Calculated properties

When the band of the torsion of OH bonded to Si (one mode per cell) at the reacting site before the step O-HfI3* + H2S → O-HfI2(SH)* + HI (earlier: HfI4 binds at O-H and loses I as HI) on (101)-oriented alpha-cristobalite SiO2 with 4.9 Q3 Si-OH surface sites per nm² (cell area 1.6 nm²) is calculated with PBEsol (remark: not checked against measurements), the integrated IR absorption intensity per cell, polarised along the surface normal is 0.3 km/mol. When the band of the symmetric Mo-O stretch of O bonded to Hf and Mo (one mode per cell) at the reacting site after the step O-MoO2Cl* + H2O → O-MoO2(OH)* + HCl (earlier: MoO2Cl2 binds at O-H and loses Cl as HCl) on hydroxylated monoclinic HfO2(-111) with terminal and bridging OH densities of 2.3 and 2.3 nm⁻² respectively (cell area 1.3 nm²) is calculated with PBEsol (remark: not checked against measurements; the product may have lower forms), the integrated IR absorption intensity per cell, polarised along the surface normal is 24 km/mol. When the band of the antisymmetric N-C stretch of CH3 bonded to N (one mode per cell) at the reacting site after the step SiMe3(NMe2) → SiMe3* + NMe2* on clean p(2×2)-reconstructed Si(100) surface with asymmetric dimers (cell area 1.2 nm²) is calculated with PBEsol (remark: not checked against measurements; the product may have lower forms), the integrated IR absorption intensity per cell, polarised along the surface normal is 2.4 km/mol. When the band of the up-and-down vibration of H bonded to three Mo (mixed with the in-plane vibration of H bonded to three Mo; one mode per cell) at the reacting site before the step OMe* + H* → MeOH (earlier: MeOH dissociates at a bond to H) on clean Mo(110) (cell area 1.1 nm²) is calculated with rev-vdW-DF2 (remark: not checked against measurements), the integrated IR absorption intensity per cell, polarised along the surface normal is 0.5 km/mol. When the band of the O-H stretch of OH bonded to three Y (one mode per cell) at the reacting site after the step O-H* + MoO2Cl2 → O-MoO2Cl* + HCl on hydroxylated bixbyite Y2O3(111), with 3.1 bridging OH per nm² (1.9 nm² cell) is calculated with rev-vdW-DF2 (remark: not checked against measurements; the product may have lower forms), the integrated IR absorption intensity per cell, polarised along the surface normal is 17 km/mol. We ran PBEsol on the band of the bend of CH bonded to two C, Ir and Pt (mixed with the bend of CH bonded to two C and Pt; C-C stretch of CH bonded to two C and Pt; the 2nd highest in wavenumber of 4 such; one mode per cell) at the reacting site after the step Pt(MeCp)Me3 → C9H15Pt* + H* (Pt(MeCp)Me3 dissociates at a C-H bond of the ring's methyl) on Ir(111) with a (2×2) O adlayer at quarter-monolayer coverage in fcc hollows (cell area 1.0 nm²) (remark: not checked against measurements; the product may have lower forms) and found that its integrated IR absorption intensity per cell, polarised along the surface normal is 0.1 km/mol. We ran rev-vdW-DF2 on the band of the bend of OH bonded to Ga and In (the highest in wavenumber of 3 such; one mode per cell) at the reacting site before the step O-H* + O-SiH2(NEt2)* → (O)2SiH2* + HNEt2 (earlier: SiH2(NEt2)2 binds at O-H and loses NEt2 as HNEt2) on InGaZnO4 (amorphous, surface OH: 6.9 nm⁻²) (cell area 1.2 nm²) (remark: not checked against measurements; one small patch, and a learned potential made the glass) and found that its integrated IR absorption intensity per cell, polarised along the surface normal is 11 km/mol. We ran r2SCAN+rVV10 on the band of the bend of NH bonded to three Al (the 2nd highest in wavenumber of 3 such; one mode per cell) at the reacting site after the step N-H* + N-Hf(NH2)3* → (N)2Hf(NH2)2* + NH3 (earlier: HfCl4 binds at N-H and loses Cl as HCl, then NH3 replaces the grafted group's Cl with NH2, releasing HCl (three times)) on AlN(10-10), with one NH2 on each top Al and one H on each top N (0.9 nm² cell) (remark: not checked against measurements; the product may have lower forms) and found that its integrated IR absorption intensity per cell, polarised along the surface normal is 0.1 km/mol. When the band of the Si-O stretch of OH bonded to Si (mixed with the antisymmetric Si-N stretch of NH bonded to two Si; one mode per cell) at the reacting site after the step O-H* + HfCl4 → O-HfCl3* + HCl on β-Si3N4(0001) with 6.0 OH and 6.0 NH per nm² (1.5 nm² cell) is calculated with rev-vdW-DF2 (remark: not checked against measurements; the product may have lower forms), the integrated IR absorption intensity per cell, polarised along the surface normal is 20 km/mol. We ran rev-vdW-DF2 on the band of the O-H stretch of OH bonded to two Zr (one mode per cell) at the reacting site before the step O-H* + SiMe3(NMe2) → O-SiMe3* + HNMe2 on hydroxylated m-ZrO2(001) with 7.5 bridging OH/nm² (cell area 1.1 nm²) (remark: not checked against measurements) and found that its integrated IR absorption intensity per cell, polarised along the surface normal is 9.6 km/mol. We ran r2SCAN+rVV10 on the band of the C-H stretch of CH2 bonded to C and three Ru (the higher in wavenumber of 2 such; one mode per cell) at the reacting site after the step ZnEt* → Zn* + Et* (earlier: ZnEt2 dissociates at its bond to Et) on bare Ru(0001) (1.0 nm² cell) (remark: not checked against measurements; the product may have lower forms) and found that its integrated IR absorption intensity per cell, polarised along the surface normal is 0.7 km/mol.